Within PBE0-D3(BJ), the gas-phase reaction RuBr4 → RuBr3 + Br is found to have a reactant Ru-Br distance to the leaving group of 2.306 Å, a total bond order to the leaving ligand (Wiberg-Mayer analysis) of 0.95, a relaxed force constant of the bond that breaks of 248 N/m, a Bader charge of the leaving ligand in the reactant of -0.24 e and a vertical electronic dissociation energy (unrelaxed fragments) of 270 kJ/mol.